DFT results

We ran r2SCAN+rVV10 on Se-for-anion substituted P42/nmc Hf0.5Zr0.5O2, 1.56% of the anion sites (zero stress, one Hf16Zr16O63Se special quasirandom structure (SQS)) (remark: the tetragonal cell is distorted, and is tetragonal only on average) and found that its mean Born effective charge on Hf atoms is 5.27 e, its mean Born effective charge on Zr atoms is 5.39 e, its mean Born effective charge on O atoms is -2.68 e and its mean Born effective charge on Se atoms is -1.74 e.
We ran r2SCAN on germanium diffusion by exchange with a vacancy in divanadium nitride (V2N) (space group #162) (on the V sublattice, in a pair with one V vacancy) (remark: this method missed its lab check) and found that its E_a for diffusion at constant c_v is 2.14 eV.